Computed values

Calculations on TiGeSe (space group P4/nmm) (-0.5% uniaxial strain along [100]) with r2SCAN meta-GGA yield a volume per atom of 17.1 Å^3/atom.

Calculations on monoclinic PbMoSe$_{3}$Te (space group Pm) with r²SCAN+rVV10 yield a volume per atom of 26.2 Å^3/atom.

With SevenNet-l3i5 (machine-learned potential), we obtain for monoclinic BaPdSe$_{2}$O$_{6}$ (space group C2/c) a volume per atom of 18.0 Å^3/atom.

With DFT (PBEsol), we obtain for orthorhombic LaPd$_{4}$Si (space group Cmmm) a volume per atom of 17.3 Å^3/atom.